DFT results

We ran PET-MAD-S 1.6 (machine-learned potential) on HfTi4N (space group C2/c) (+3.6% biaxial strain in the (010) plane) and found that its energy relative to the unstrained structure is 28.04 meV per atom and its avg. in-plane stress (+ = tension) is 7.515 GPa.
We ran SevenNet-l3i5 (machine-learned potential) on Lu2SnO (space group P4/nmm, no. 129) (+1.5% strain applied along the [110] axis) and found that its energy relative to the unstrained structure is 2.225 meV per atom and its uniaxial stress (tension positive) is 2.306 GPa.
We ran r2SCAN meta-GGA on Sn4PbSe5 (space group I4/m) (+2.4% uniaxial strain along [100], other dimensions held) and found that its energy relative to the unstrained structure is 5.247 meV per atom and its uniaxial stress (tension positive) is 2.416 GPa.
We ran PET-OMat-S (machine-learned potential) on WMo (space group Cmm2) (+2% biaxial strain in the (001) plane) and found that its energy relative to the unstrained structure is 17.55 meV per atom and its avg. in-plane stress (+ = tension) is 8.460 GPa.
We ran rev-vdW-DF2 on MgAl2GeO6 (space group P-3m1) (-1.6% biaxial strain in the (0001) plane) and found that its energy relative to the unstrained structure is 6.784 meV per atom and its avg. in-plane stress (+ = tension) is -6.461 GPa.
When a sheet of As2Se3 (+1.2% biaxial strain in its plane) is calculated with DFT (PBEsol), the energy relative to the unstrained structure is 1.263 meV per atom and the average in-plane stress (tensile positive) is 0.633 N/m.
When Mg2In3 (space group R-3m) (-3% biaxial strain in the (11-20) plane) is calculated with SevenNet-0 (machine-learned potential), the energy relative to the unstrained structure is 3.934 meV per atom and the avg. in-plane stress (+ = tension) is -0.856 GPa.
When Al4N2AsSb (space group Pmm2, no. 25) (+1% equibiaxial strain in (100)) is calculated with PET-OMAD-S (machine-learned potential) (remark: doubtful: it relaxed to a cell whose proportions differ from the given one's by over 8%), the energy relative to the unstrained structure is 1.445 meV per atom and the avg. in-plane stress (+ = tension) is 1.250 GPa.